Task: estimate the optB86b-vdW on r2SCAN geometries result for vacancy-mediated migration of osmium in Mo$_3$Al in Pm$\bar{3}$n (at a Mo lattice site with a paired Mo vacancy, rich limits bounded by the pure elements or by spontaneously forming vacancies, no competing compounds included) (remark: the same calculation in r2SCAN missed its lab check; an upper bound; diffusion in real samples may be far faster).
Answer: E$_a$ for diffusion, equilibrium c$_v$, Mo-rich 6.20 eV and E$_a$ for diffusion, equilibrium c$_v$, Al-rich 5.90 eV

Task: estimate the r2SCAN+rVV10 result for the band of the Hf-O stretch of O bonded to three Hf and Si (one mode per cell) at the reacting site after the step O-H* + Si(nPr)Cl3 → O-Si(nPr)Cl2* + HCl on hydroxylated ($\bar{1}$11) surface of monoclinic HfO$_2$ with 2.3 terminal OH/nm² and 2.3 bridging OH/nm² (cell area 1.3 nm²) (remark: not checked against measurements; the product may have lower forms; less sure, as it couples to atoms that were held).
Answer: IR intensity per cell with the field normal to the surface 0.1 km/mol